| Formula | Case | Theory | Remark | Mean N-Rh ICOHP (added N bonded to 3 Rh, in an hcp hollow) [eV] | Mean N-Rh bond order ICOBI (added N bonded to 3 Rh, in an hcp hollow) |
|---|---|---|---|---|---|
| initially bare Rh(111), after adsorbing 8.0 N per nm² | 0.75 nm² cell | r²SCAN+rVV10 | from a provisional projection; r2SCAN+rVV10's magnetism here may be an artefact | -4.91 | 0.74 |